Zr2BN in Cmcm, Ag in an interstitial position
functional: r²SCAN
remark: with one B atom pushed out of its site
effective volume of one added silver atom: 24.3 Å3

magnesium cadmium telluride (MgCdTe2) in P-4m2, Ag in an interstitial position
functional: r2SCAN+rVV10
effective volume of one added silver atom: 17.8 Å3
change in total magnetization of the cell upon insertion of one Ag atom: 0.00 μ_B

Zn2TeSe in R3m, Ag in an interstitial position
functional: r2SCAN+rVV10
effective volume of one added silver atom: 19.1 Å3

mercury cadmium telluride (HgCd3Te4) in I-42m, Ag in an interstitial position
functional: r2SCAN+rVV10
effective volume of one added silver atom: 18.8 Å3
change in total magnetization of the cell upon insertion of one Ag atom: 0.00 μ_B